Calculations on the gas-phase dissociative ionization e⁻ + MoCp2Br → MoCp2 + Br⁺ + 2 e⁻ with ωB97M-V//ωB97X-D3(BJ) (remark: not checked against measurements) yield a thermochemical reaction threshold ΔE(0 K) of 14.58 eV.
With CCSD(T)//ωB97X-D3(BJ), we obtain for the gas-phase dissociative electron attachment e⁻ + Re(O)H → ReO + H⁻ (remark: not checked against measurements; some of this molecule's thresholds have a large triples correction; a ground state's spin is unsure; lacks the spin-orbit correction) a thermochemical reaction threshold ΔE(0 K) of 2.33 eV.
With CCSD(T)//ωB97X-D3(BJ), we obtain for the gas-phase dissociative ionization e⁻ + BaI → Ba + I⁺ + 2 e⁻ (remark: not checked against measurements; the neutral has a lower form) a thermochemical reaction threshold ΔE(0 K) of 13.35 eV.
With B2GP-PLYP-D3(BJ)//ωB97X-D3(BJ), we obtain for the gas-phase dissociative ionization e⁻ + SeHMe → SeMe + H⁺ + 2 e⁻ (remark: not checked against measurements) a thermochemical reaction threshold ΔE(0 K) of 16.65 eV.
Calculations on the gas-phase dissociative ionization e⁻ + GaH3(OMe2) → GaH3⁺ (as loosely held pieces) + Me2O + 2 e⁻ with r2SCAN-D4//ωB97X-D3(BJ) (remark: not checked against measurements) yield a thermochemical reaction threshold ΔE(0 K) of 10.83 eV.
With PBE0-D3(BJ)//ωB97X-D3(BJ), we obtain for the gas-phase ion-pair formation e⁻ + MoO2Cl2(NMe3) → MoOCl2(NMe3)⁺ + O⁻ + e⁻ (remark: not checked against measurements) a thermochemical reaction threshold ΔE(0 K) of 11.00 eV.
With CCSD(T)//ωB97X-D3(BJ), we obtain for the gas-phase EI fragmentation B(SiCl₃)Cl₂ + e⁻ → [B(SiCl₃)Cl]⁺ + Cl + 2e⁻ (remark: not checked against measurements) a thermochemical reaction threshold ΔE(0 K) of 12.27 eV.
With r2SCAN-D4//ωB97X-D3(BJ), we obtain for the gas-phase ion-pair formation e⁻ + TaCl4(NHMe) → TaCl4⁻ + NHMe⁺ (rearranged) + e⁻ (remark: not checked against measurements; a ground state's spin is unsure) a thermochemical reaction threshold ΔE(0 K) of 7.86 eV.
Calculations on the electron-attachment-induced fragmentation of vapor-phase ZrF₄(C₂H₄) into ZrF₃(C₂H₄)⁻ and neutral F with ωB97M-V//ωB97X-D3(BJ) (remark: not checked against measurements) yield a thermochemical reaction threshold ΔE(0 K) of 4.13 eV.
With CCSD(T)//ωB97X-D3(BJ), we obtain for the gas-phase dissociative ionization e⁻ + Si(iPr)Cl3 → Si(iPr)Cl2 + Cl⁺ + 2 e⁻ (remark: not checked against measurements) a thermochemical reaction threshold ΔE(0 K) of 17.71 eV.
Calculations on the gas-phase EI fragmentation pathway AlF(OH) + e⁻ → [AlF]⁺ + OH + 2e⁻ with r2SCAN-D4//ωB97X-D3(BJ) (remark: not checked against measurements) yield a thermochemical reaction threshold ΔE(0 K) of 12.92 eV.
With B2GP-PLYP-D3(BJ)//ωB97X-D3(BJ), we obtain for the gas-phase dissociative ionization e⁻ + ZrCl4(NH3) → ZrCl3(NH3) + Cl⁺ + 2 e⁻ (remark: not checked against measurements) a thermochemical reaction threshold ΔE(0 K) of 17.72 eV.
With B2GP-PLYP-D3(BJ)//ωB97X-D3(BJ), we obtain for the gas-phase reaction e + CdH → H⁺ + Cd + 2e (remark: not checked against measurements) a thermochemical reaction threshold ΔE(0 K) of 14.19 eV.
With B2GP-PLYP-D3(BJ)//ωB97X-D3(BJ), we obtain for the gas-phase ion-pair formation e⁻ + Ru(dmbd)(CO)2 → Ru(dmbd)(CO)⁻ + CO⁺ + e⁻ (dmbd: 2,3-dimethylbutadiene) (remark: not checked against measurements) a thermochemical reaction threshold ΔE(0 K) of 15.28 eV.
With ωB97M-V//ωB97X-D3(BJ), we obtain for the gas-phase dissociative ionization e⁻ + ZnCl2(NCMe) → ZnCl2 + MeCN⁺ + 2 e⁻ (NCMe: acetonitrile) (remark: not checked against measurements) a thermochemical reaction threshold ΔE(0 K) of 12.47 eV.
With B2GP-PLYP-D3(BJ)//ωB97X-D3(BJ), we obtain for the gas-phase dissociative electron attachment e⁻ + GeH2Me → GeHMe⁻ + H (remark: not checked against measurements) a thermochemical reaction threshold ΔE(0 K) of 1.61 eV.
Calculations on the gas-phase dissociative electron attachment e⁻ + CF3SO3H → CF3SO2 + OH⁻ (parent molecule: trifluoromethanesulfonic acid) with CCSD(T)//ωB97X-D3(BJ) (remark: not checked against measurements) yield a thermochemical reaction threshold ΔE(0 K) of 2.01 eV.
With ωB97M-V//ωB97X-D3(BJ), we obtain for the formation of the NbFCl⁺/F⁻ ion pair in electron collisions with free NbF₂Cl molecules (remark: not checked against measurements) a thermochemical reaction threshold ΔE(0 K) of 10.56 eV.
With r2SCAN-D4//ωB97X-D3(BJ), we obtain for the gas-phase dissociative ionization e⁻ + TeEtCl → TeCl + C2H5⁺ + 2 e⁻ (remark: not checked against measurements) a thermochemical reaction threshold ΔE(0 K) of 10.26 eV.
With ωB97M-V//ωB97X-D3(BJ), we obtain for gas-phase negative ion formation via e⁻ + WCl₄(OH) → WCl₃(OH) + Cl⁻ (remark: not checked against measurements) a thermochemical reaction threshold ΔE(0 K) of -0.50 eV.
Calculations on the gas-phase dissociative ionization e⁻ + BH2(vinyl) → BH(vinyl) + H⁺ + 2 e⁻ with B2GP-PLYP-D3(BJ)//ωB97X-D3(BJ) (remark: not checked against measurements) yield a thermochemical reaction threshold ΔE(0 K) of 17.94 eV.
Calculations on the gas-phase electron-impact dissociative ionization Sn(SH) + e⁻ → Sn⁺ + SH + 2e⁻ with r2SCAN-D4//ωB97X-D3(BJ) (remark: not checked against measurements) yield a thermochemical reaction threshold ΔE(0 K) of 10.30 eV.
Calculations on the gas-phase dissociative electron attachment e⁻ + Si(OH)2(OEt)2 → Si(OH)2(OEt)⁻ + OEt with B2GP-PLYP-D3(BJ)//ωB97X-D3(BJ) (remark: not checked against measurements; a structure keeps a stray imaginary mode) yield a thermochemical reaction threshold ΔE(0 K) of 4.00 eV.
With B2GP-PLYP-D3(BJ)//ωB97X-D3(BJ), we obtain for the gas-phase dissociative ionization e⁻ + Cu(thd) → Cu + thd⁺ (rearranged) + 2 e⁻ (thd: 2,2,6,6-tetramethyl-3,5-heptanedionato) (remark: not checked against measurements) a thermochemical reaction threshold ΔE(0 K) of 9.54 eV.